DFT results

We ran r2SCAN on La4IrAg3 [P4/mmm] and found that its absorption of a small sphere in water (400 to 700 nm) is 21 μm²/μm³ and its absorption of a small sphere in water (700 to 1350 nm) is 8.5 μm²/μm³.
We ran r²SCAN+rVV10 on Pd2PtBi6 [P-31m] and found that its absorption of a small sphere in water (400 to 700 nm) is 13 μm²/μm³ and its absorption of a small sphere in water (700 to 1350 nm) is 3.1 μm²/μm³.
We ran r2SCAN on ordered Hf0.25Zr0.75W2 [R3m] and found that its absorption of a small sphere in water (400 to 700 nm) is 9.4 μm²/μm³ and its absorption of a small sphere in water (700 to 1350 nm) is 3.3 μm²/μm³.
We ran r²SCAN+rVV10 on PtSn2Bi2Se2 [C2/m] and found that its absorption of a small sphere in water (400 to 700 nm) is 10 μm²/μm³ and its absorption of a small sphere in water (700 to 1350 nm) is 4.8 μm²/μm³.
We ran r2SCAN on ErCu2Ge2 [I4/mmm] and found that its absorption of a small sphere in water (400 to 700 nm) is 16 μm²/μm³ and its absorption of a small sphere in water (700 to 1350 nm) is 5.4 μm²/μm³.
When YSc2MgGa4 [R-3m] is calculated with r2SCAN, the absorption of a small sphere in water (400 to 700 nm) is 14 μm²/μm³ and the absorption of a small sphere in water (700 to 1350 nm) is 4.7 μm²/μm³.
We ran r2SCAN on Ni2Zn [P-3m1] and found that its absorption of a small sphere in water (400 to 700 nm) is 21 μm²/μm³ and its absorption of a small sphere in water (700 to 1350 nm) is 4.3 μm²/μm³.
We ran r2SCAN on Sr2Pd2In [Immm] and found that its absorption of a small sphere in water (400 to 700 nm) is 31 μm²/μm³ and its absorption of a small sphere in water (700 to 1350 nm) is 6.6 μm²/μm³.